Calculated properties

RPBE on rescaled rev-vdW-DF2 geometries gives outward diffusion of O at the ferromagnetic Co(0001) surface (2.1 O atoms/nm², from its most stable site up to 2.15 Å deep to that on the surface) an overall barrier (without zero-point energy) of 0.00 eV.

PBEsol on r2SCAN+rVV10 geometries predicts that rocksalt MgO with 1 Mg replaced by Be in a supercell of 16 formula units ((001) film at -1% biaxial strain, space group Cm, pseudocubic axes a ≤ b) (remark: not checked against measurements) has a mean Born effective charge of Mg along a of 1.95 e, a mean Born effective charge of Mg along b of 1.95 e, a mean Born effective charge of Mg along c of 1.97 e, a mean Born effective charge of Be along a of 2.08 e, a mean Born effective charge of Be along b of 2.08 e and a mean Born effective charge of Be along c of 2.03 e.